Calculated properties

AgBr5INa2Y in P1, #1 by MACE-MPA-0 (machine-learned potential) (remark: doubtful: the cell and its end members may not have kept one structure) → energy of mixing ΔE_mix (reference states: Na2YAgI6 and Na2YAgBr6, both in space group R3) -6.402 meV/atom